When ZnSe (P6₃mc) is calculated with HSE06, the calculated least direct gap is 2.49 eV. Experimentally, ZnSe (F-43m) has a band gap of 2.6 eV (0 K).
We ran HSE06 on Ca₂MgP₂ (Cmc2₁) and found that its calculated least direct gap is 2.39 eV.
We ran HSE06 on PrScO₃ (Pnma) (remark: 4f levels left out) and found that its calculated least direct gap is 6.10 eV and its calculated band gap with spin-orbit coupling is 6.06 eV. In the lab, it shows a band gap of 4.74 eV.
We ran r²SCAN on K₃Nd(PO₄)₂ (P2₁/m) (remark: 4f levels left out) and found that its calculated least direct gap is 5.68 eV.
When SiPN₃ (Cc) is calculated with HSE06, the calculated least direct gap is 5.85 eV, the density is 2.99 g/cm³ and the energy above competing phases is 13 meV/atom.
When Cu₃PSe₃S (Cm) is calculated with r²SCAN, the calculated least direct gap is 0.52 eV.
When HfTiO₄ (P2₁2₁2) is calculated with HSE06, the calculated least direct gap is 4.38 eV, the density is 7.19 g/cm³ and the energy above competing phases is 56 meV/atom. When HfTiO4 (Pbcn) is measured, the density is 7.21 g/cm³.
We ran HSE06 on LiTl₃O₂ (P-1) and found that its calculated least direct gap is 1.39 eV.
We ran HSE06 on Ag2ZnSnTeS3 (Cm) and found that its calculated least direct gap is 0.90 eV and its calculated band gap with spin-orbit coupling is 0.89 eV.
When TaBO₄ (I4₁/amd) is calculated with HSE06, the calculated least direct gap is 5.34 eV and the calculated band gap with spin-orbit coupling is 5.30 eV.
When Pb₂O₃ (P2₁/c) is calculated with HSE06, the calculated least direct gap is 2.16 eV.
We ran HSE06 on ilmenite-type ZnGeO3 (R-3) and found that its calculated least direct gap is 4.61 eV and its calculated band gap with spin-orbit coupling is 4.42 eV.